DFT results

With r2SCAN, against HSE06's band edges, we obtain for the point defect Nᵢ in tetragonal indium sulfide (InS) in I4/mmm a donor ionization energy ΔE_D from the conduction band edge of 0.16 eV, an acceptor ionization energy of 0.47 eV and a trap depth of the deepest defect level, relative to the nearest band edge of 0.16 eV. With r2SCAN, against HSE06's band edges, we obtain for the point defect Tc_Ta in rhombohedral lithium tantalum niobium oxide (Li₂TaNbO₆) in R3 a donor ionization energy ΔE_D from the conduction band edge of 2.50 eV, an acceptor ionization energy of 2.79 eV, a trap depth of the deepest defect level, relative to the nearest band edge of 2.50 eV, a defect luminescence band maximum of 1.72 eV and a classical capture barrier of 0.83 eV. Calculations on Cu on Mg's site in Mg2PN3 in Cmc21 with r2SCAN, against HSE06's band edges yield a donor ionization energy ΔE_D from the conduction band edge of 4.55 eV, an acceptor ionization energy of 1.80 eV and a trap depth of the deepest defect level, relative to the nearest band edge of 1.80 eV. With a hydrogen-like model (on r2SCAN's band mass), we obtain for the point defect Agᵢ in thortveitite-type In₂O₇Si₂ (remark: a hydrogen-like estimate) a donor ionization energy ΔE_D from the conduction band edge of 0.07 eV. With r2SCAN+rVV10, against HSE06's band edges, we obtain for the point defect P_S in tetragonal F₂O₂S in P4₁2₁2 a donor ionization energy ΔE_D from the conduction band edge of 8.09 eV, an acceptor ionization energy of 3.63 eV, a trap depth of the deepest defect level, relative to the nearest band edge of 3.63 eV, a defect luminescence band maximum of 3.59 eV and a classical capture barrier of 2.90 eV. Calculations on the point defect Clᵢ in orthorhombic Mo₃O₁₂Sc₂ with r2SCAN, against HSE06's band edges yield a donor ionization energy ΔE_D from the conduction band edge of 3.03 eV, a trap depth of the deepest defect level, relative to the nearest band edge of 2.34 eV and an acceptor ionization energy of 2.34 eV. With r2SCAN, against HSE06's band edges, we obtain for the point defect Sb_Ti in tetragonal hafnium titanium oxide (Hf₃TiO₈) in I4̄2m a donor ionization energy ΔE_D from the conduction band edge of 1.39 eV, an acceptor ionization energy of 3.76 eV, a trap depth of the deepest defect level, relative to the nearest band edge of 1.39 eV, a defect luminescence band maximum of 2.41 eV and a classical capture barrier of 1.29 eV. With r2SCAN, against HSE06's band edges, we obtain for the point defect Feᵢ in monoclinic yttrium tantalum nitride (YTa₃N₆) in P2₁/m a donor ionization energy ΔE_D from the conduction band edge of 0.35 eV and a trap depth of the deepest defect level, relative to the nearest band edge of 0.53 eV. With r2SCAN, against HSE06's band edges, we obtain for the point defect Cuᵢ in tetragonal perovskite HfO₃Sr a donor ionization energy ΔE_D from the conduction band edge of 1.05 eV, an acceptor ionization energy of 4.68 eV and a trap depth of the deepest defect level, relative to the nearest band edge of 2.07 eV. Calculations on the point defect Sb_S in monoclinic magnesium zinc sulfide (Mg₂ZnS₃) in Cc with r2SCAN, against HSE06's band edges yield a donor ionization energy ΔE_D from the conduction band edge of 2.81 eV, an acceptor ionization energy of 2.24 eV and a trap depth of the deepest defect level, relative to the nearest band edge of 1.86 eV. Calculations on the point defect Snᵢ in tetragonal Ca₂Ge₇O₁₆ in P4̄b2 with r2SCAN, against HSE06's band edges yield a donor ionization energy ΔE_D from the conduction band edge of 0.95 eV and a trap depth of the deepest defect level, relative to the nearest band edge of 2.00 eV. Calculations on the point defect Ag_In in monoclinic indium aluminum nitride (InAl₃N₄) in Cm with r2SCAN, against HSE06's band edges yield a donor ionization energy ΔE_D from the conduction band edge of 2.74 eV. With r2SCAN, against HSE06's band edges, we obtain for the point defect Asᵢ in orthorhombic silver indium sulfide (AgInS₂) in Pna2₁ a donor ionization energy ΔE_D from the conduction band edge of 0.70 eV, an acceptor ionization energy of 1.32 eV and a trap depth of the deepest defect level, relative to the nearest band edge of 0.70 eV. Calculations on the point defect Feᵢ in wurtz-stannite CdCu₂Se₄Si with r2SCAN, against HSE06's band edges yield a donor ionization energy ΔE_D from the conduction band edge of 0.15 eV and a trap depth of the deepest defect level, relative to the nearest band edge of 0.36 eV. Calculations on the point defect Agᵢ in tetragonal cadmium zinc telluride (Cd₃ZnTe₄) in I4̄2m with a hydrogen-like model (on r2SCAN's band mass) (remark: a hydrogen-like estimate) yield a donor ionization energy ΔE_D from the conduction band edge of 0.01 eV and a trap depth of the deepest defect level, relative to the nearest band edge of 0.01 eV. Calculations on Rh on Si's site in Mg2Si2As3P in C2 with r2SCAN, against HSE06's band edges yield a donor ionization energy ΔE_D from the conduction band edge of 1.07 eV, an acceptor ionization energy of 1.26 eV, a trap depth of the deepest defect level, relative to the nearest band edge of 0.76 eV, a defect luminescence band maximum of 0.87 eV and a classical capture barrier of 0.95 eV. With r2SCAN+rVV10, against HSE06's band edges, we obtain for the point defect Pᵢ in orthorhombic indium telluride (In₄Te₃) in Pnnm a donor ionization energy ΔE_D from the conduction band edge of 0.22 eV, an acceptor ionization energy of 0.25 eV and a trap depth of the deepest defect level, relative to the nearest band edge of 0.22 eV.